Simulation summary

Formula; Case; Method; Remark; E_th (thermochemical, 0 K) [eV]
gas-phase dissociative ionization e⁻ + Zr(NCO)(OMe)3 → Zr(NCO)(OMe)2⁺ + OCH3 + 2 e⁻; -; ωB97M-V//ωB97X-D3(BJ); not checked against measurements; 11.25
gas-phase electron-impact dissociative ionization Si(SiH₃) + e⁻ → Si⁺ + SiH₃ + 2e⁻; -; B2GP-PLYP-D3(BJ)//ωB97X-D3(BJ); not checked against measurements; 10.46
gas-phase DEA pathway of TiF₄(OH₂) with TiF₄⁻ as the ionic fragment and H₂O as the neutral fragment; -; B2GP-PLYP-D3(BJ)//ωB97X-D3(BJ); not checked against measurements; -1.15
gas-phase dissociative ionization e⁻ + RuCpMe(CO)2 → RuCpMe(CO) + CO⁺ + 2 e⁻; -; r²SCAN-D4//ωB97X-D3(BJ); not checked against measurements; 16.21
gas-phase dissociative ionization e⁻ + SiCpCl2 → SiCl2 + Cp⁺ + 2 e⁻; -; ωB97M-V//ωB97X-D3(BJ); not checked against measurements; 9.42
gas-phase dissociative electron attachment e⁻ + TiCl(OMe)2 → TiCl(OMe) + OCH3⁻; -; ωB97M-V//ωB97X-D3(BJ); not checked against measurements; 3.04
gas-phase EI fragmentation pathway SiH₃Cl + e⁻ → SiH₂Cl + H⁺ + 2e⁻; -; ωB97M-V//ωB97X-D3(BJ); not checked against measurements; 17.36
the gas-phase dissociative electron attachment e⁻ + Zr(OMe)4(OH2) → Zr(OMe)3(OH2) + OCH3⁻; -; B2GP-PLYP-D3(BJ)//ωB97X-D3(BJ); not checked against measurements; 3.44
gas-phase dissociative ionization e⁻ + SiMe3(NHMe) → SiMe2(NHMe)⁺ + CH3 + 2 e⁻; -; ωB97M-V//ωB97X-D3(BJ); not checked against measurements; 9.35
gas-phase dissociative electron attachment e⁻ + Si(vinyl)Cl3 → Si(vinyl)Cl2⁻ + Cl; -; r²SCAN-D4//ωB97X-D3(BJ); not checked against measurements; 2.53
the gas-phase dissociative ionization e⁻ + Si(OH)(OEt) → Si(OEt)⁺ + OH + 2 e⁻; -; B2GP-PLYP-D3(BJ)//ωB97X-D3(BJ); not checked against measurements; 11.30
the gas-phase dissociative electron attachment e⁻ + IrCp(C2Me2) → Ir(C2Me2)⁻ + Cp; C2Me2: 2-butyne; B2GP-PLYP-D3(BJ)//ωB97X-D3(BJ); "not checked against measurements; a ground state's spin is unsure"; 4.46
gas-phase dissociative electron attachment e⁻ + Cu(acac)(PF3) → Cu(acac) + PF3⁻; acac: acetylacetonato; PBE0-D3(BJ)//ωB97X-D3(BJ); not checked against measurements; 1.69
gas-phase ion-pair formation e⁻ + MoCpH(CO) → MoCpH⁻ + CO⁺ + e⁻; -; ωB97M-V//ωB97X-D3(BJ); not checked against measurements; 15.05
gas-phase dissociative ionization e⁻ + HtBu-amd → CH3C(NH)NC(CH3)3 + tBu⁺ + 2 e⁻; parent molecule: N,N'-di-tert-butylacetamidine; r²SCAN-D4//ωB97X-D3(BJ); -; 9.65
gas-phase dissociative ionization e⁻ + AlBr3(PMe3) → AlBr2(PMe3)⁺ + Br + 2 e⁻; -; r²SCAN-D4//ωB97X-D3(BJ); not checked against measurements; 10.16